First-principles data

formula, space group, functional, formation energy [eV/atom]
Ni4HfSc, #216, DFT (r2SCAN), -0.47
TiSc, #59, DFT (r2SCAN), 0.08